## Pb5Zr4TiO15 (space group Cm)
r2SCAN shifted to the HSE06 gap results
direct absorption onset at α = 1 μm⁻¹: 4.03 eV
theoretical absorption threshold measured from the band-gap energy: 0.03 eV
direct absorption onset at α = 10 μm⁻¹: 4.62 eV
α_direct at λ = 589 nm: 0.00 per μm
limiting efficiency of a 0.5-micrometre-thick solar cell based on the direct absorption spectrum: 0.0 %